DFT results

| Crystal | Case | Method | Remark | Result |
|---|---|---|---|---|
| HF adsorbed on Si(111), with one H on each top Si atom | coverage 0.87 per nm², intact | r2SCAN+rVV10 | - | net Bader charge on the adsorbate -0.04 e; vacuum level shift on adsorption 0.32 eV |
| amorphous multicomponent oxide with In, Ga and Zn cations in a mole ratio of 1:2:1 | Ga atom (bonded to 5 O; 3.61 Å from the defect) at an O vacancy holding one H (charge +1; as H on metal; the missing O was bonded to 1 Ga and 3 Zn; nearest metals Zn at 1.7 Å, Zn at 1.9 Å, Zn at 2.1 Å, Ga at 2.7 Å and In at 3.5 Å) | LAK on r2SCAN geometries | such values missed their lab check; a learned potential made the glass | quadrupole coupling C_Q of ⁷¹Ga 10.1 MHz |
| 8-cation-layer CeO₂(110) slab (fluorite, Fm-3m) in vacuum | 42 Å² surface cell, 2 H₂O added to each of the top and bottom faces | one-shot HSE06 on r2SCAN+rVV10 orbitals and geometries | this method missed its lab check; sensitive to the arrangement of H; the k-mesh can miss a band edge | ionisation energy (from the bulk band edge, mean of both faces) 6.29 eV |
| CH₂C(C)CH₂* → CH₂CC* + CH₂* on Al-terminated Al₃Ta(110) | - | r2SCAN+rVV10//rev-vdW-DF2 | not checked against measurements | reaction energy (each species adsorbed separately) 0.55 eV |